Simulation summary

Within DFT (r2SCAN), Ca₂Cs₃F₉Na (space group P3̄m1) is found to have a density of states at the Fermi energy of 0.85 per eV per atom and a band-structure Sommerfeld coefficient γ_band of 29.9 mJ/(mol K²).
La₄P₂Se (space group R3̄m) was studied in r2SCAN+rVV10, where its density of states at the Fermi energy equals 0.44 per eV per atom and its band-structure Sommerfeld coefficient γ_band equals 7.28 mJ/(mol K²).
Within DFT (r2SCAN), Au₆Ba₁₂In (space group Im3̄) is found to have a density of states at the Fermi energy of 0.76 per eV per atom and a band-structure Sommerfeld coefficient γ_band of 33.8 mJ/(mol K²).